Calculated properties

When a (110) superlattice of rock-salt MgO and BeO (2 and 2 cation planes in turn, stress-free, space group P1, pseudocubic axes a ≤ b, single domain at 0 K and fixed strain) is calculated with r²SCAN+rVV10 with PBEsol's Born charges and ε∞ (remark: not checked against measurements; the rock-salt cell is probably only metastable; r2SCAN+rVV10 misses the rise in permittivity seen in real (Be,Mg)O films), the mean out-of-plane relative permittivity over a field sweep of ±1 MV cm⁻¹ is 7.40, the polarization induced by 1 MV/cm (normal to the layers, in the stiffer sense) is 0.57 μC/cm², the energy density stored at 1 MV/cm (normal to the layers, in the stiffer sense) is 0.28 J/cm³, the polarization induced by 1 MV/cm (normal to the layers, in the softer sense) is 0.57 μC/cm² and the energy density stored at 1 MV/cm (normal to the layers, in the softer sense) is 0.29 J/cm³.
We ran GGA-PBEsol on rutile TiO2 with 1 Ge for Ti in 8 formula units ((110) film clamped to the lattice of SnO2, space group P1, the ideal rutile cell's axes a ≤ b, single domain at 0 K and fixed strain) (remark: the same calculation in r2SCAN+rVV10 missed its lab check; for one orientation of the dopants; the cell is polar, so this may be a frozen ferroelectric's response; undoped rutile TiO2 comes out much too soft) and found that its large-signal εr (E ⊥ film plane, ±1 MV/cm) is 64.0, its polarisation response to a 1 MV/cm field normal to the film, in the less polarisable sense is 4.92 μC cm⁻² and its electrostatic energy density stored at 1 MV/cm in the dielectrically stiffer direction along the film normal is 2.39 J/cm³.
We ran r²SCAN+rVV10 with PBEsol's Born charges and ε∞ on anatase TiO₂ co-doped with 2 Zn and 4 Ta on Ti sites per 12 formula units (lowest-energy configuration in the search, zero-stress geometry, symmetry P-1, a ≤ b along the parent anatase axes, single-domain crystal at constant strain, 0 K) (remark: this method missed its lab check) and found that its relative permittivity εr in the a direction from the D–E chord between ±1 MV/cm is 42.0, its P_ind along a at 1 MV/cm is 3.63 μC cm⁻² and its energy storage density at 1 MV/cm along the a axis is 1.81 J/cm³.
When Ga-doped anatase TiO₂ with 2 Ga on the Ti sublattice and 2 H at interstitial sites per 8 f.u. (lowest-energy configuration found, relaxed to zero stress, space group P21, parent anatase axes with a ≤ b, single domain at 0 K and constant strain) is calculated with LDA (remark: the same calculation in r2SCAN+rVV10 missed its lab check), the εr along b between E = −1 and +1 MV/cm is 37.6, the induced polarization along b at 1 MV/cm (stiffer sense) is 3.21 μC cm⁻², the energy storage density at 1 MV/cm along b, in the stiffer direction is 1.60 J/cm³, the P(1 MV/cm) − P(0) along the softer sense of b is 3.26 μC cm⁻² and the energy-storage density W at E = 1 MV/cm (E ∥ b, softer polarity) is 1.63 J/cm³.
We ran r²SCAN+rVV10 with PBEsol's Born charges and ε∞ on Ba-substituted perovskite SrTiO₃ (3 Ba on Sr sites per 4 formula units) (lowest arrangement found, (001) film at +1% biaxial strain, space group Pmm2, pseudocubic axes a ≤ b, single domain at 0 K and fixed strain) (remark: this method missed its lab check; for one orientation of the dopants; the cell is polar, so this may be a frozen ferroelectric's response; omits the quantum motion that keeps real SrTiO3 non-polar) and found that its large-signal εr (E ⊥ film plane, ±1 MV/cm) is 170, its out-of-plane ΔP at 1 MV/cm is 14.93 μC cm⁻² and its electrostatic energy density stored at 1 MV/cm along the film normal is 5.26 J/cm³.
When a periodic anatase TiO₂/SnO₂ (100) heterostructure (1 and 1 cation planes in turn, stress-free, space group Pmma, the ideal anatase cell's axes, single domain at 0 K and fixed strain) is calculated with GGA-PBEsol (remark: the same calculation in r2SCAN+rVV10 missed its lab check), the mean out-of-plane relative permittivity over a field sweep of ±1 MV cm⁻¹ is 66.4, the out-of-plane polarisation induced by a field of 1 MV/cm is 5.79 μC cm⁻² and the volumetric energy density on charging to 1 MV cm⁻¹ perpendicular to the layer planes is 2.71 J/cm³.
We ran GGA-PBEsol on perovskite-structured CaHfO₃ (film with 0% equibiaxial strain in the (110) plane, P-1 symmetry, axes apc ≤ bpc, monodomain, cell fully clamped, 0 K) (remark: not checked against measurements) and found that its large-signal εr (E ⊥ film plane, ±1 MV/cm) is 36.9, its out-of-plane ΔP at 1 MV/cm is 3.18 μC cm⁻² and its electrostatic energy density stored at 1 MV/cm along the film normal is 1.58 J/cm³.
We ran LDA on rutile TiO2 with 1 Nd for Ti and 1 Ta for Ti in 8 formula units (lowest arrangement found, stress-free, space group P1, the ideal rutile cell's axes a ≤ b, single domain at 0 K and fixed strain) (remark: the same calculation in r2SCAN+rVV10 missed its lab check; functionals give different forms of the rutile cell; the cell is polar, so this may be a frozen ferroelectric's response; undoped rutile TiO2 comes out much too soft) and found that its c-axis large-signal dielectric constant κ for a ±1 MV/cm field swing is 111, its electric polarisation induced by a 1 MV/cm field in the less polarisable sense of the c axis is 8.43 μC cm⁻², its energy storage density at 1 MV/cm in the stiffer direction along the c axis is 3.96 J/cm³, its electric polarisation induced by a 1 MV/cm field in the more polarisable sense of the c axis is 11.13 μC cm⁻² and its capacitive energy density at a c-axis field of 1 MV/cm (dielectrically softer polarity) is 5.54 J/cm³.
When Ruddlesden-Popper Sr4Ti3O10 ((001) film at -1% biaxial strain, space group Cmce, the ideal Ruddlesden-Popper cell's axes a ≤ b, single domain at 0 K and fixed strain) is calculated with LDA (remark: the same calculation in r2SCAN+rVV10 missed its lab check), the large-signal εr (E ⊥ film plane, ±1 MV/cm) is 39.9, the out-of-plane ΔP at 1 MV/cm is 3.45 μC cm⁻² and the electrostatic energy density stored at 1 MV/cm along the film normal is 1.72 J/cm³.
We ran r²SCAN+rVV10 with PBEsol's Born charges and ε∞ on rock-salt MgO with 1 Be for Mg in 16 formula units ((001) film at 0% biaxial strain, space group R3m, pseudocubic axes a ≤ b, single domain at 0 K and fixed strain) (remark: not checked against measurements; r2SCAN+rVV10 misses the rise in permittivity seen in real (Be,Mg)O films) and found that its large-signal εr (E ⊥ film plane, ±1 MV/cm) is 9.80, its out-of-plane ΔP at 1 MV/cm is 0.78 μC cm⁻² and its electrostatic energy density stored at 1 MV/cm along the film normal is 0.39 J/cm³.
We ran GGA-PBEsol on perovskite SrTiO3 with 1 La for Sr and 1 Al for Ti in 4 formula units (lowest arrangement found, (111) film at 0% biaxial strain, space group P1, pseudocubic axes a ≤ b ≤ c, single domain at 0 K and fixed strain) (remark: the same calculation in r2SCAN+rVV10 missed its lab check; functionals disagree on how polar it is; for one orientation of the dopants; seems to include a switch that may be irreversible; the cell is polar, so this may be a frozen ferroelectric's response; omits the quantum motion that keeps real SrTiO3 non-polar) and found that its large-signal εr (E ⊥ film plane, ±1 MV/cm) is 125, its polarisation response to a 1 MV/cm field normal to the film, in the less polarisable sense is 6.95 μC cm⁻² and its electrostatic energy density stored at 1 MV/cm in the dielectrically stiffer direction along the film normal is 3.25 J/cm³.
When a rutile-type TiO₂–GeO₂ superlattice with (001) interfaces (1 and 1 cation planes in turn, stress-free, space group Cmmm, the ideal rutile cell's axes a ≤ b, single domain at 0 K and fixed strain) is calculated with r²SCAN+rVV10 with PBEsol's Born charges and ε∞ (remark: this method missed its lab check; undoped rutile TiO2 comes out much too soft), the mean out-of-plane relative permittivity over a field sweep of ±1 MV cm⁻¹ is 93.8, the out-of-plane polarisation induced by a field of 1 MV/cm is 8.22 μC cm⁻² and the volumetric energy density on charging to 1 MV cm⁻¹ perpendicular to the layer planes is 3.97 J/cm³.
We ran r²SCAN+rVV10 with PBEsol's Born charges and ε∞ on a (111)-stacked superlattice of perovskite-structured SrTiO₃ and CaZrO₃ (1 and 1 cation planes in turn, stress-free, space group Pc, pseudocubic axes a ≤ b ≤ c, single domain at 0 K and fixed strain) (remark: this method missed its lab check; the cell is polar, so this may be a frozen ferroelectric's response; omits the quantum motion that keeps real SrTiO3 non-polar) and found that its mean out-of-plane relative permittivity over a field sweep of ±1 MV cm⁻¹ is 56.3, its polarization induced by 1 MV/cm (normal to the layers, in the stiffer sense) is 4.76 μC/cm², its energy density stored at 1 MV/cm (normal to the layers, in the stiffer sense) is 2.35 J/cm³, its polarization induced by 1 MV/cm (normal to the layers, in the softer sense) is 5.03 μC/cm² and its energy density stored at 1 MV/cm (normal to the layers, in the softer sense) is 2.50 J/cm³.
When anatase TiO2 with 1 Ba for Ti and 2 Ta for Ti in 16 formula units (lowest arrangement found, stress-free, space group P1, the ideal anatase cell's axes a ≤ b, single domain at 0 K and fixed strain) is calculated with LDA (remark: the same calculation in r2SCAN+rVV10 missed its lab check; the cell is polar, so this may be a frozen ferroelectric's response), the εr along b between E = −1 and +1 MV/cm is 41.2, the induced polarization along b at 1 MV/cm (stiffer sense) is 3.54 μC cm⁻², the energy storage density at 1 MV/cm along b, in the stiffer direction is 1.76 J/cm³, the P(1 MV/cm) − P(0) along the softer sense of b is 3.58 μC cm⁻² and the energy-storage density W at E = 1 MV/cm (E ∥ b, softer polarity) is 1.79 J/cm³.
When (Sc + V)-doped rutile TiO₂ (8-f.u. cell, Ti sites substituted with 1 Sc and 1 V) (most stable configuration found, fully relaxed cell, P1 symmetry, parent rutile axes a ≤ b, monodomain response at 0 K and fixed strain) is calculated with r²SCAN+rVV10 with PBEsol's Born charges and ε∞ (remark: this method missed its lab check; the cell is polar, so this may be a frozen ferroelectric's response; undoped rutile TiO2 comes out much too soft), the c-axis large-signal dielectric constant κ for a ±1 MV/cm field swing is 73.4, the electric polarisation induced by a 1 MV/cm field in the less polarisable sense of the c axis is 6.38 μC cm⁻², the energy storage density at 1 MV/cm in the stiffer direction along the c axis is 3.17 J/cm³, the electric polarisation induced by a 1 MV/cm field in the more polarisable sense of the c axis is 6.44 μC cm⁻² and the capacitive energy density at a c-axis field of 1 MV/cm (dielectrically softer polarity) is 3.20 J/cm³.
We ran GGA-PBEsol on rutile-type TiO₂ with 2 La and 1 W substituted on the Ti sublattice per 8-formula-unit cell (most stable configuration found, fully relaxed cell, P1 symmetry, parent rutile axes a ≤ b, monodomain response at 0 K and fixed strain) (remark: the same calculation in r2SCAN+rVV10 missed its lab check; the rutile cell is partly reconstructed; undoped rutile TiO2 comes out much too soft) and found that its εr along b between E = −1 and +1 MV/cm is 30.5, its induced polarization along b at 1 MV/cm (stiffer sense) is 2.61 μC cm⁻², its energy storage density at 1 MV/cm along b, in the stiffer direction is 1.29 J/cm³, its P(1 MV/cm) − P(0) along the softer sense of b is 2.61 μC cm⁻² and its energy-storage density W at E = 1 MV/cm (E ∥ b, softer polarity) is 1.30 J/cm³.
When rock-salt MgO ((001) film clamped to the lattice of TiN, space group I4/mmm, pseudocubic axes a ≤ b, single domain at 0 K and fixed strain) is calculated with LDA (remark: not checked against measurements; functionals give different space groups; r2SCAN+rVV10 misses the rise in permittivity seen in real (Be,Mg)O films), the large-signal εr (E ⊥ film plane, ±1 MV/cm) is 9.17, the out-of-plane ΔP at 1 MV/cm is 0.72 μC cm⁻² and the electrostatic energy density stored at 1 MV/cm along the film normal is 0.36 J/cm³.
When perovskite-structured SrZrO₃ (Pnma, relaxed to zero stress, pseudocubic a ≤ b ≤ c, monodomain, T = 0 K, strain held fixed) is calculated with r²SCAN+rVV10 with PBEsol's Born charges and ε∞ (remark: not checked against measurements), the relative permittivity εr in the a direction from the D–E chord between ±1 MV/cm is 35.9, the P_ind along a at 1 MV/cm is 3.09 μC cm⁻² and the energy storage density at 1 MV/cm along the a axis is 1.55 J/cm³.
We ran GGA-PBEsol on perovskite SrTiO3 with 1 Ce for Ti in 4 formula units (stress-free, space group P1, pseudocubic axes a ≤ b ≤ c, single domain at 0 K and fixed strain) (remark: the same calculation in r2SCAN+rVV10 missed its lab check; the cell is polar, so this may be a frozen ferroelectric's response; omits the quantum motion that keeps real SrTiO3 non-polar) and found that its εr along b between E = −1 and +1 MV/cm is 55.4, its induced polarization along b at 1 MV/cm (stiffer sense) is 3.94 μC cm⁻², its energy storage density at 1 MV/cm along b, in the stiffer direction is 1.91 J/cm³, its P(1 MV/cm) − P(0) along the softer sense of b is 5.70 μC cm⁻² and its energy-storage density W at E = 1 MV/cm (E ∥ b, softer polarity) is 3.17 J/cm³.
When an anatase TiO₂ supercell of 8 formula units with 2 Y substituting for Ti and 2 F for O (lowest-energy configuration in the search, zero-stress geometry, symmetry P-1, a ≤ b along the parent anatase axes, single-domain crystal at constant strain, 0 K) is calculated with GGA-PBEsol (remark: the same calculation in r2SCAN+rVV10 missed its lab check; the anatase cell is partly reconstructed), the εr along b between E = −1 and +1 MV/cm is 61.1, the induced dipole moment per unit volume along b in a 1 MV/cm field is 5.32 μC cm⁻² and the energy storage density at 1 MV/cm along b is 2.59 J/cm³.
When rutile-type TiO₂ with 2 Sc and 2 Sb substituted on the Ti sublattice per 8-formula-unit cell (lowest arrangement found, stress-free, space group C2/m, the ideal rutile cell's axes a ≤ b, single domain at 0 K and fixed strain) is calculated with GGA-PBEsol (remark: the same calculation in r2SCAN+rVV10 missed its lab check; undoped rutile TiO2 comes out much too soft), the εr along b between E = −1 and +1 MV/cm is 47.1, the induced dipole moment per unit volume along b in a 1 MV/cm field is 4.08 μC cm⁻² and the energy storage density at 1 MV/cm along b is 2.01 J/cm³.
We ran GGA-PBEsol on rock-salt MgO with 2 Be for Mg in 16 formula units (one quasi-random cell, (001) film at -2% biaxial strain, space group P1, pseudocubic axes a ≤ b, single domain at 0 K and fixed strain) (remark: not checked against measurements; r2SCAN+rVV10 misses the rise in permittivity seen in real (Be,Mg)O films) and found that its large-signal εr (E ⊥ film plane, ±1 MV/cm) is 12.1, its polarisation response to a 1 MV/cm field normal to the film, in the less polarisable sense is 0.98 μC cm⁻² and its electrostatic energy density stored at 1 MV/cm in the dielectrically stiffer direction along the film normal is 0.49 J/cm³.
We ran LDA on a periodic anatase TiO₂/SiO₂ (001) heterostructure (1 and 1 cation planes in turn, stress-free, space group I-4m2, the ideal anatase cell's axes a ≤ b, single domain at 0 K and fixed strain) (remark: the same calculation in r2SCAN+rVV10 missed its lab check) and found that its mean out-of-plane relative permittivity over a field sweep of ±1 MV cm⁻¹ is 11.7, its out-of-plane polarisation induced by a field of 1 MV/cm is 0.95 μC cm⁻² and its volumetric energy density on charging to 1 MV cm⁻¹ perpendicular to the layer planes is 0.47 J/cm³.
When perovskite-structured NaTaO₃ (Pnma, relaxed to zero stress, pseudocubic a ≤ b ≤ c, monodomain, T = 0 K, strain held fixed) is calculated with r²SCAN+rVV10 with PBEsol's Born charges and ε∞ (remark: this method missed its lab check; the soft mode is very sensitive to the pseudopotentials), the εr along b between E = −1 and +1 MV/cm is 106, the induced dipole moment per unit volume along b in a 1 MV/cm field is 9.31 μC cm⁻² and the energy storage density at 1 MV/cm along b is 4.30 J/cm³.
We ran LDA on Ce-doped anatase TiO₂ (1 Ce replacing Ti per 16 f.u.) (stress-free, space group C2, the ideal anatase cell's axes a ≤ b, single domain at 0 K and fixed strain) (remark: the same calculation in r2SCAN+rVV10 missed its lab check) and found that its εr along b between E = −1 and +1 MV/cm is 71.2, its induced polarization along b at 1 MV/cm (stiffer sense) is 6.10 μC cm⁻², its energy storage density at 1 MV/cm along b, in the stiffer direction is 2.77 J/cm³, its P(1 MV/cm) − P(0) along the softer sense of b is 6.33 μC cm⁻² and its energy-storage density W at E = 1 MV/cm (E ∥ b, softer polarity) is 2.85 J/cm³.
When Al-doped rutile TiO₂ with 2 Al replacing Ti and 1 O vacancy per 16 formula units (coherent (110) epitaxy on MoO₂, most stable of the configurations tested, C2, ideal rutile setting with a ≤ b, single-domain state at 0 K, strain held fixed) is calculated with r²SCAN+rVV10 with PBEsol's Born charges and ε∞ (remark: this method missed its lab check; the rutile cell can't hold a distortion that may lower it; functionals disagree on whether it's polar; for one orientation of the dopants; undoped rutile TiO2 comes out much too soft), the large-signal εr (E ⊥ film plane, ±1 MV/cm) is 52.0, the polarisation response to a 1 MV/cm field normal to the film, in the less polarisable sense is 4.51 μC cm⁻² and the electrostatic energy density stored at 1 MV/cm in the dielectrically stiffer direction along the film normal is 2.21 J/cm³.
We ran LDA on TiO₂ (structure type: anatase) ((100) film at +0.5% biaxial strain, space group Imma, the ideal anatase cell's axes, single domain at 0 K and fixed strain) (remark: the same calculation in r2SCAN+rVV10 missed its lab check) and found that its large-signal εr (E ⊥ film plane, ±1 MV/cm) is 50.4, its out-of-plane ΔP at 1 MV/cm is 4.38 μC cm⁻² and its electrostatic energy density stored at 1 MV/cm along the film normal is 2.17 J/cm³.
We ran r²SCAN+rVV10 with PBEsol's Born charges and ε∞ on Y-doped rutile TiO₂ with 2 Y replacing Ti and 1 O vacancy per 8 formula units (lowest-energy configuration found, (110) film under -2% biaxial strain, space group P1, ideal rutile axes with a ≤ b, single domain, constant strain, 0 K) (remark: this method missed its lab check; for one orientation of the dopants; the cell is polar, so this may be a frozen ferroelectric's response; undoped rutile TiO2 comes out much too soft) and found that its large-signal εr (E ⊥ film plane, ±1 MV/cm) is 14.9, its polarisation response to a 1 MV/cm field normal to the film, in the less polarisable sense is 1.23 μC cm⁻² and its electrostatic energy density stored at 1 MV/cm in the dielectrically stiffer direction along the film normal is 0.61 J/cm³.
When Er-doped anatase TiO₂ with 2 Er substituting for Ti and 1 oxygen vacancy per 8 formula units (lowest-energy configuration found, relaxed to zero stress, space group P1, parent anatase axes with a ≤ b, single domain at 0 K and constant strain) is calculated with LDA (remark: the same calculation in r2SCAN+rVV10 missed its lab check; the anatase cell is probably only metastable; the anatase cell is partly reconstructed), the εr along b between E = −1 and +1 MV/cm is 21.8, the induced polarization along b at 1 MV/cm (stiffer sense) is 1.82 μC cm⁻², the energy storage density at 1 MV/cm along b, in the stiffer direction is 0.90 J/cm³, the P(1 MV/cm) − P(0) along the softer sense of b is 1.86 μC cm⁻² and the energy-storage density W at E = 1 MV/cm (E ∥ b, softer polarity) is 0.93 J/cm³.
We ran LDA on Hf-substituted perovskite SrTiO₃ (1 Hf on Ti sites per 8 formula units) (stress-free, space group R3, pseudocubic axes a ≤ b ≤ c, single domain at 0 K and fixed strain) (remark: the same calculation in r2SCAN+rVV10 missed its lab check; seems to include a switch that may be irreversible; the cell is polar, so this may be a frozen ferroelectric's response; omits the quantum motion that keeps real SrTiO3 non-polar) and found that its c-axis large-signal dielectric constant κ for a ±1 MV/cm field swing is 208, its electric polarisation induced by a 1 MV/cm field in the less polarisable sense of the c axis is 7.48 μC cm⁻², its energy storage density at 1 MV/cm in the stiffer direction along the c axis is 3.34 J/cm³, its electric polarisation induced by a 1 MV/cm field in the more polarisable sense of the c axis is 29.19 μC cm⁻² and its capacitive energy density at a c-axis field of 1 MV/cm (dielectrically softer polarity) is 3.46 J/cm³.
We ran LDA on perovskite BaTiO3 with 1 Sc for Ti and 1 Ta for Ti in 8 formula units (lowest arrangement found, stress-free, space group Cm, pseudocubic axes a ≤ b ≤ c, single domain at 0 K and fixed strain) (remark: the same calculation in r2SCAN+rVV10 missed its lab check; seems to include a switch that may be irreversible; the cell is polar, so this may be a frozen ferroelectric's response) and found that its εr along b between E = −1 and +1 MV/cm is 175, its induced polarization along b at 1 MV/cm (stiffer sense) is 5.67 μC cm⁻², its energy storage density at 1 MV/cm along b, in the stiffer direction is 2.65 J/cm³, its P(1 MV/cm) − P(0) along the softer sense of b is 25.14 μC cm⁻² and its energy-storage density W at E = 1 MV/cm (E ∥ b, softer polarity) is 2.79 J/cm³.
When a rutile-type TiO₂–SnO₂ superlattice with (110) interfaces (3 and 1 cation planes in turn, stress-free, space group P1, the ideal rutile cell's axes a ≤ b, single domain at 0 K and fixed strain) is calculated with r²SCAN+rVV10 with PBEsol's Born charges and ε∞ (remark: this method missed its lab check; the rutile cell can't hold a distortion that may lower it; the cell is polar, so this may be a frozen ferroelectric's response; undoped rutile TiO2 comes out much too soft), the mean out-of-plane relative permittivity over a field sweep of ±1 MV cm⁻¹ is 43.6, the polarization induced by 1 MV/cm (normal to the layers, in the stiffer sense) is 3.76 μC/cm², the energy density stored at 1 MV/cm (normal to the layers, in the stiffer sense) is 1.86 J/cm³, the polarization induced by 1 MV/cm (normal to the layers, in the softer sense) is 3.77 μC/cm² and the energy density stored at 1 MV/cm (normal to the layers, in the softer sense) is 1.89 J/cm³.